In₅SnSe₆ in P-1, triclinic, close pair by DFT (r2SCAN) → closest separation of the Sn atom pair 3.713 Å
CaSn2Te3, (001) film, about 13 Å thick ({110} on the underlying cubic axes), with Se for the outermost Te by DFT (LDA) → calculated Eg (direct) 0.768 eV
h-boron nitride, two-dimensional structure, 5 layers by rev-vdW-DF2 → cleavage energy Ecl 0.4 J/m^2
La₂Pd₄Ge₃Si in P-4m2, tetragonal, silver at the palladium position (Ag_{Pd}) (site 1 of 3), 1 in 16 by DFT-PBEsol → substitutional energy 0.9 eV